First-principles data

Calculations on WTaSe3S (No. 6) (-0.75% biaxial strain in the (001) plane) with r²SCAN+D3(BJ) (remark: without LO-TO splitting) yield a maximum zone-center phonon frequency (no LO-TO splitting) of 371 1/cm. With PBEsol, we obtain for AcInSe2 (R-3m) (remark: doubtful) a static k value of 24.1. With PET-OMAD-S (machine-learned potential), we obtain for AsNO (No. 9) a Tr(κL)/3 at 300 K of 25.35 W/mK and an average lattice thermal conductivity of the isotopically pure crystal at 300 K of 25.36 W/mK. Calculations on ScLaO3 (No. 161) with r2SCAN yield a mass density of 5.772 g/cm^3, a ⟨dNN⟩ of 2.138 Å, a lattice parameter along the a axis of 5.761 Å, a unit cell dimension c of 13.92 Å and a mean bond length between the La site and its 6 nearest neighbours of 2.553 Å. Measurements on ScLaO3 (perovskite, Pnma) find a density of 5.786 g/cm³ (from unit-cell volume). Calculations on Ni2ZrMg (No. 225) with PET-OMat-S (machine-learned potential) yield a volume of 15.2 Å^3/atom. With PBEsol, we obtain for BiLi4RbCsSb (No. 25) (remark: doubtful) a reciprocal of the direction-averaged inverse hole effective mass of 0.256 m₀. Calculations on VRuZr2N4 (No. 156) with TPSS yield a calculated band gap of 0.00 eV. Calculations on ordered PbS0.75Se0.25 (No. 47) with WC (remark: doubtful: the gap is so narrow that the bands may be inverted) yield a reciprocal of the direction-averaged inverse hole effective mass of 0.113 m₀. Calculations on HfAl7 (Fm-3m) (on the lattice of HfGa7) with LDA yield an electronic density of states near the Fermi level (within about 0.2 eV) of 0.541 states/eV per atom. With PET-OMat-S (machine-learned potential), we obtain for BiNbZr (No. 139) a volume of 22.9 Å^3/atom. Calculations on PtPd4La (No. 65) with PBEsol yield a bulk modulus B0 of 160 GPa. Calculations on AlIn5P4As2 (No. 156) with PBEsol yield a second-order elastic constant C33 of 123.4 GPa, a second-order elastic constant C44 of 27.43 GPa, a Poisson's ratio from the Hill-averaged bulk and shear moduli of 0.292, an estimated Vickers hardness (empirical correlation) of 4.762 GPa, an isotropic aggregate VP of 4.744 km/s and a vt (polycrystal) of 2.572 km/s. Calculations on Ca3NP (P63/mmc) with r2SCAN yield a calculated band gap of 1.16 eV. Calculations on CsScCdF6 (P312) with mBEEF yield a heat of formation of -3.38 eV/atom. With EAM (force field), we obtain for Pt2Ni2Ti (No. 12) a bulk modulus B0 of 196 GPa. Calculations on Cu2NaPSe4 (No. 121) with PBEsol yield a heat of formation of -0.32 eV/atom. Calculations on CaGe4O9 (No. 5) (-1% biaxial strain in the (010) plane) with r2SCAN yield an energy relative to the unstrained structure of 1.836 meV/atom and an average in-plane stress (tensile positive) of -2.432 GPa. With r²SCAN+rVV10, we obtain for P4SeS (P-1) a volume of 20.5 Å^3/atom. Calculations on Cd5MgS6 (No. 8) (-1.2% biaxial strain in the (010) plane) with DD-RSH-CAM yield a calculated minimum direct energy gap of 3.032 eV. With r²SCAN+D4, we obtain for Mg2SeS3 (Pm) an effective mass of electrons of 0.30 m₀. With optB88-vdW, we obtain for Zn2CaGe2 (No. 69) an electronic density of states near the Fermi level (within about 0.4 eV) of 0.286 states/eV per atom. Calculations on MoGe (Pm-3m) with r2SCAN (remark: doubtful) yield a Fermi velocity averaged over the Fermi surface of 4.115 10⁵ m/s. Calculations on MoSi2-type ZnTi2 with r2SCAN yield a room-temperature resistivity of 49.0 μΩ-cm. Calculations on L12 SnPt3 (+1% biaxial strain in the (111) plane, other dimensions held) with HSE06 yield an electronic density of states near the Fermi level (within about 0.2 eV) of 0.234 states/eV per atom, a Fermi velocity averaged over the Fermi surface of 3.501 10⁵ m/s, an energy relative to the unstrained structure of 4.852 meV/atom and an average in-plane stress (tensile positive) of 4.670 GPa.